First-principles data

compound & space group & case & functional & electronic density of states near the Fermi level (within about 0.2 eV) [states/eV per atom] & spin polarisation in the vicinity of the Fermi level [%] & largest on-site spin moment [Bohr magnetons] \\
\hline
MgFe6Ge6 & P6/mmm & (10-11) surface plane, 11.3 Å film & r2SCAN meta-GGA & 0.483 & -24.04 & 2.790 \\